Simulation summary

Crystal & Case & Method & Remark & Distance from Sb to As (the nearest As) [Å] & Stretching force constant between Sb and As (the nearest As) [eV/Å²] & Distance from Sb to As (the 2nd to 4th nearest As) [Å] & Stretching force constant between Sb and As (the 2nd to 4th nearest As) [eV/Å²] \\
\hline
GaAs (gallium arsenide) & antimony dopant on a gallium site (SbGa), q = +1, 1 unpaired spin & HSE06 & from a small supercell, whose images affect the defect strongly & 2.66 & 6.2 & 2.66 & 5.2 \\